Computed values

Q: What does r2SCAN+rVV10 give for the reaction O-Hf(C5H5)(NMe2)(OH)* + H2O → O-Hf(C5H5)(OH)2* + HNMe2 (co-reactant's ligand exchange; following O-H* + HfCp(NMe2)3 → O-Hf(C5H5)(NMe2)2* + HNMe2 and then O-Hf(C5H5)(NMe2)2* + H2O → O-Hf(C5H5)(NMe2)(OH)* + HNMe2; the grafted Hf is bonded to one O of the surface) on α-cristobalite SiO2(101) with 4.9 single silanols per nm² (1.63 nm² cell)?
A: The ZPE(TS) − ZPE(adsorbed state) is -0.03 eV, the ΔZPE of the transition state relative to the separated reactants is 0.10 eV, the ZPE correction to the adsorption energy of the unreacted adsorbed state is 0.13 eV and the zero-point correction to ΔE_rxn, from the separated reactants to the separated products is 0.08 eV.

Q: What does r2SCAN+rVV10 give for the reaction Ge2H6(g) → GeH3* + GeH3* (dissociative adsorption) at two bonded surface atoms (bare Si and bare Si) on otherwise hydrogen-covered silicon (110) surface (surface supercell of 1.25 nm²)?
A: The ZPE(TS) − ZPE(adsorbed state) is -0.07 eV, the ΔZPE of the transition state relative to the separated reactants is -0.05 eV and the ZPE correction to the adsorption energy of the unreacted adsorbed state is 0.01 eV.